[r2SCAN+rVV10] GaAl₃Sb₄ (space group P4̄3m), (331) surface (remark: may be polar): surface formation energy = 0.90 J/m2
[r2SCAN+rVV10] Ag₂CdSnS₄ (space group I4̄), (112) surface: surface formation energy = 0.64 J/m2
[r2SCAN meta-GGA] Pd₂Cu₈AgAu₁₃ (space group Cmmm), (111) surface: surface formation energy = 1.20 J/m2
[r2SCAN meta-GGA] Ba2ZnGe2OS6 (space group P-421m), (100) surface: surface formation energy = 0.56 J/m2
[r2SCAN meta-GGA] Mg₂PtCu₃ (space group R3̄m), (112̄6) surface: surface formation energy = 1.59 J/m2
[r2SCAN meta-GGA] RbAlAs2S5 (space group P1), (01-1) surface (remark: perhaps lowered by a distortion): surface formation energy = 0.42 J/m2
[r2SCAN meta-GGA] TaV₂ZnC₂ (space group P6₃/mmc), (101̄0) surface: surface formation energy = 1.96 J/m2
[r2SCAN meta-GGA] Hf₄SbN₄Te (space group P2/m), (111) surface: surface formation energy = 0.95 J/m2
[r2SCAN+rVV10] As2P2S7 (space group P21/c), (101) surface: surface formation energy = 0.20 J/m2
[r2SCAN meta-GGA] Nb₃WIr₂Pt₆ (space group C2), (010) surface: surface formation energy = 2.49 J/m2
[GGA-PBEsol] pyrochlore Y2Ge2O7 (space group Fd-3m), (110) surface: surface formation energy = 1.27 J/m2
[r2SCAN meta-GGA] Li7Ag32AuF40 (space group P1), (010) surface: surface formation energy = 0.47 J/m2
[r2SCAN meta-GGA] Ca₄ScGaAl₂O₁₀ (space group P2₁/c), (010) surface: surface formation energy = 1.40 J/m2
[r2SCAN meta-GGA] CsLa₃P₂Se₂ (space group R3̄m), (0001) surface: surface formation energy = 0.39 J/m2
[r2SCAN+rVV10] KTaSeS (space group P63mc), (11-22) surface: surface formation energy = 0.92 J/m2
[r2SCAN meta-GGA] NaSn2I4Br (space group Cmcm), (001) surface: surface formation energy = 0.09 J/m2
[r2SCAN meta-GGA] Th₃NiPt₂ (space group Cmcm), (311) surface, no spin: surface formation energy = 1.14 J/m2
[r2SCAN+rVV10] NaBeSb (space group P63/mmc), (0001) surface, another cut (remark: may be polar): surface formation energy = 0.92 J/m2
[r2SCAN+rVV10] CdIn₂O₂Br₄ (space group P2₁/c), (301) surface: surface formation energy = 0.35 J/m2
[r2SCAN+rVV10] Zn₂SbN₃ (space group C2/m), (111̄) surface: surface formation energy = 1.44 J/m2
[r2SCAN meta-GGA] Zr₄W₅Mo₃ (space group R3̄m), (0001) surface: surface formation energy = 2.95 J/m2
[r2SCAN meta-GGA] Ba₂ZnO₂Te (space group P4/mbm), (001) surface (remark: may be polar): surface formation energy = 1.44 J/m2
[r2SCAN meta-GGA] Co₂NiPt₃ (space group C2/m), (001) surface: surface formation energy = 1.26 J/m2
[r2SCAN meta-GGA] Rh₂Th₂O₇ (space group Fd3̄m), (331) surface (remark: may be polar): surface formation energy = 1.08 J/m2